Computed values

With rev-vdW-DF2, we obtain for the elementary step CH₃C(CH₃)CH₃* + * → CH₃C(CH₂)CH₃* + H* on Ru(101̄5) (remark: this method missed its lab check) an activation barrier from the adsorbed reactant of 0.08 eV.
Calculations on the elementary step N(CH₃)₂* + * → CH₃NCH₂* + H* on Mo(321) with rev-vdW-DF2 (remark: this method missed its lab check) yield an activation barrier from the adsorbed reactant of 0.49 eV.
With rev-vdW-DF2, we obtain for the elementary step CH₂CCH* + * → CHCCH* + H* on Rh(211) (remark: this method missed its lab check) an activation barrier from the adsorbed reactant of 0.58 eV.
With optB88-vdW//rev-vdW-DF2, we obtain for the elementary step HCO* + * → CH* + O* on Ir(211) (remark: the same calculation in rev-vdW-DF2 missed its lab check) an activation barrier from the adsorbed reactant of 1.12 eV.